DFT results

crystal	symmetry	system	method	atomic volume [Å³/atom]
CsAcTe2	P6_3/mmc	-	r2SCAN	46.7
KCrTeO6	P312	at a pressure of 5 GPa	r2SCAN	13.4
HfPtS4	C2/m	-	vdW-DF-cx	20.0
Ba2SrCu3As3	R32	ordered R32 structure with 67% unlike-atom pairs	PBEsol	23.4